c-In$_2$O$_3$, tellurium on the oxygen site (TeO), charge +1, spin 1/2, about C1 symmetry, nucleus: Te with 1 O at 2.25 Å and 4 In at 2.55 to 3.06 Å, part of the defect and with the most spin by HSE (remark: this charge is never the stable one; the isotropic part lacks core polarization; in a test radical the isotropic part was over 25% off the all-electron value) → smallest-magnitude eigenvalue of the ¹²⁵Te hyperfine tensor A -1297 MHz, intermediate-magnitude principal value of the ¹²⁵Te hyperfine tensor -1302 MHz, largest-magnitude principal value of the ¹²⁵Te hyperfine tensor -2508 MHz